First-principles data

DFT-r2SCAN predicts that GeSiO4 [I41md] has an average electron effective mass of 0.36 m0. DFT-PBE predicts that InAlB10As12 [Cm, monoclinic] (remark: doubtful: the gap is so narrow that the bands may be inverted) has an average electron effective mass of 0.31 m0. DFT-PBE gives Al4GaIn3P6As2 [Cm, monoclinic] an average electron effective mass of 0.15 m0. DFT-PBEsol predicts that calcite-type CdCO3 has an average electron effective mass of 0.58 m0. PW91 predicts that Al6P2As3Sb [Cm, monoclinic] has an average electron effective mass of 0.18 m0. PBE+D4 gives a 2D sheet of GaInTe2 [P6_3mc, hexagonal] (2-layer-thick film) an average electron effective mass of 0.28 m0. revTPSS predicts that Al2InP2As [P3m1, trigonal] has an average electron effective mass of 0.33 m0. r2SCAN+D3(BJ) gives a 2D sheet of Sb6SSe4Te4 [Cm, monoclinic] (2-layer-thick film) an average electron effective mass of 0.13 m0. DFT-PBEsol predicts that Al2In3P5 [I-4m2, tetragonal] has an average electron effective mass of 0.16 m0. mBJ predicts that Na5Li3F8 [I4/mmm] has an average electron effective mass of 0.72 m0. DFT-PBEsol predicts that Pd2Se2TeS [P2_1, monoclinic] (remark: doubtful) has an average electron effective mass of 0.40 m0. DFT-PBEsol gives TiHfPbSrO6 [Pmm2, orthorhombic] (remark: doubtful) an average electron effective mass of 0.76 m0.